DFT results

Formula & Symmetry & Case & Theory & Resistivity from phonons at 300 K (in the basal plane) [μΩ cm] & Resistivity from phonons at 300 K (along c) [μΩ cm] & Electron-phonon coupling constant λ & Electrons' mean free path at 300 K [nm] \\
\hline
YCoGa5 & #123 & - & PBEsol & 10.85 & 21.03 & 0.264 & 12.72 \\
BaRh2Cu & #166 & - & r²SCAN & 40.09 & 554.9 & 0.403 & 5.792 \\
HfPdAgSi2 & #119 & on the lattice of HfPdCuSi2 & PBEsol & 19.12 & 16.23 & 0.371 & 8.430 \\
CaHfNbIr2 & I-4m2 & on the lattice of CaTiNbIr2 & PBEsol & 25.11 & 26.51 & 0.292 & 7.361 \\
Pd5Ag2Cu & #139 & - & r²SCAN & 4.686 & 5.690 & 0.179 & 22.51 \\
YCuAl & #189 & - & r²SCAN & 38.98 & 15.12 & 0.305 & 7.293 \\
HfNiP & P63/mmc & - & PBEsol & 38.34 & 31.82 & 0.582 & 3.663 \\
BaZnCuSi & #160 & - & r²SCAN & 44.06 & 162.4 & 1.103 & 3.770 \\
TaTiSi & I4/mmm & on the lattice of ZrTiSi & r²SCAN & 31.15 & 79.43 & 0.538 & 4.127 \\
LaScSbTe & R3m & on the lattice of LaYSbTe & PBEsol & 28.88 & 26.51 & 0.259 & 7.548 \\
La4P3Se & #139 & on the lattice of Y4P3Se & r²SCAN & 18.02 & 20.03 & 0.204 & 14.58 \\
Ta2Mo3C2N3 & #187 & - & r²SCAN & 24.58 & 79.05 & 0.380 & 8.318 \\
Pt5CdP & #123 & - & r²SCAN & 14.70 & 17.54 & 0.276 & 12.57 \\
Sc3Sb2Te & P-3m1 & - & r²SCAN & 21.83 & 28.98 & 0.202 & 10.56 \\
Ba4CuZn & #123 & on the lattice of Ba4AgZn & PBEsol & 62.31 & 92.49 & 0.614 & 2.982 \\
Sc2AsSe & R-3m & on the lattice of Sc2AsS & r²SCAN & 14.71 & 16.38 & 0.269 & 9.430 \\